Simulation summary

TiHS in P-6m2, hexagonal by r2SCAN meta-GGA → formation energy -0.98 eV per atom
NbMoMn3P5 in Pmn21 by r²SCAN+rVV10 → formation energy -0.71 eV per atom
Sr3ZrO5 in C2/m by r2SCAN meta-GGA → formation energy -3.26 eV per atom
magnesium palladium vanadium oxide (MgPdV2O6) in P-1, triclinic by r²SCAN+U → formation energy -2.05 eV per atom
FeVS2Cl2 in Cc, monoclinic by r²SCAN+D4 → formation energy -1.11 eV per atom
titanium tin antimonide (TiSn3Sb5) in P2221, orthorhombic, no spin by r²SCAN+rVV10 → formation energy -0.01 eV per atom
nickel scandium oxide (NiSc3O6) in R-3, rhombohedral by r²SCAN+U → formation energy -3.18 eV per atom
niobium molybdenum manganese boride (NbMoMnB2) in P4/mbm, tetragonal by r2SCAN meta-GGA → formation energy -0.58 eV per atom
Bi3AsTe3 in P21/m, monoclinic by r²SCAN+D4 → formation energy -0.18 eV per atom
NdTi5Sb in R3m by r2SCAN meta-GGA → formation energy -0.38 eV per atom
europium yttrium selenide (Eu2Y2Se5) in C2/m, monoclinic by r2SCAN meta-GGA → formation energy -2.25 eV per atom
AgBr in F-43m by r2SCAN meta-GGA → formation energy -0.42 eV per atom [expt.: AgBr (NaCl type, Fm-3m): formation enthalpy -100 kJ/mol]
CuSn(OH)6 in P-1, triclinic by r²SCAN+rVV10 → formation energy -1.20 eV per atom
SrCaMoTe4 in Pbam by r2SCAN meta-GGA → formation energy -1.01 eV per atom
Ba2NiSeO6 in P63mc by r²SCAN+U → formation energy -1.98 eV per atom
LiVCo2 in Fm-3m by r2SCAN meta-GGA → formation energy 0.08 eV per atom
Zr2Te5 in Pmma by r²SCAN+rVV10 → formation energy -0.83 eV per atom
strontium yttrium hafnium nitride (SrY3HfN5) in P21/m, monoclinic by r2SCAN meta-GGA → formation energy -1.81 eV per atom
tungsten silicide (WSi3) in Pbcm, orthorhombic by r2SCAN meta-GGA → formation energy -0.09 eV per atom
titanium carbide (Ti3C) in R-3, rhombohedral by r2SCAN meta-GGA → formation energy -0.47 eV per atom
titanium tungsten oxide (TiW2O6) in P-1, triclinic by r²SCAN+U → formation energy -2.40 eV per atom
nickel platinum sulfide (NiPtS2) in Pmna, orthorhombic by r²SCAN+rVV10 → formation energy -0.48 eV per atom
chromium iridium molybdenum oxide (CrIr2MoO10) in P1, triclinic by r2SCAN meta-GGA → formation energy -1.38 eV per atom
niobium tungsten cobalt boride (NbW2CoB3) in Cmcm, orthorhombic by r2SCAN meta-GGA → formation energy -0.53 eV per atom
platinum indium telluride (Pt2In2Te5) in P-3, trigonal by r²SCAN+rVV10 → formation energy -0.42 eV per atom
IrP2O5 in P1, triclinic by r²SCAN+rVV10 → formation energy -1.79 eV per atom
barium manganese selenide (BaMn3Se4) in P6522, hexagonal by r2SCAN meta-GGA → formation energy -1.28 eV per atom
barium strontium tungsten oxide (Ba2SrWO6) in R-3, rhombohedral by HSE06 hybrid DFT → formation energy -2.78 eV per atom
CuSi2 in Cmcm by r2SCAN meta-GGA → formation energy 0.01 eV per atom
Cu2C in P21/m by r2SCAN meta-GGA → formation energy 0.53 eV per atom
gallium silicide (GaSi) in F-43m, cubic by r2SCAN meta-GGA → formation energy 0.32 eV per atom
scandium iron carbide (ScFe3C) in Pm-3m, cubic by r2SCAN meta-GGA → formation energy 0.00 eV per atom